We ran rev-vdW-DF2 on EtSH adsorbed on bare tetragonal W2N(001), of the β-Mo2N type (coverage 0.68 per nm², intact) (remark: the surface is metastable, as it has a lower form; at best metastable, as a reacted form is lower in r2SCAN+rVV10) and found that its shortest S_ads–W_surf bond distance is 2.48 angstrom.